First-principles data

compound & symmetry & functional & formation enthalpy [eV/atom] \\
\hline
ScHf$_2$Sn$_2$ & P4/mbm, tetragonal & r2SCAN & -0.41 \\